Simulation summary

crystal & symmetry & case & functional & remark & defect formation energy relative to the lowest-energy Si site at the Cu-rich limit where a native defect becomes spontaneous [eV] & defect formation energy relative to the lowest-energy Si site at the Al-rich limit where a native defect becomes spontaneous [eV] & defect formation energy relative to the lowest-energy Si site, with chemical potentials halfway between their extremes [eV] \\
\hline
CuAl & C2/m & Si on Al's site, the 4i Al site whose nearest neighbor is Cu at 2.43 Å, cell with β = 125° & RPBE & not checked against measurements & 0.10 & 0.27 & 0.10 \\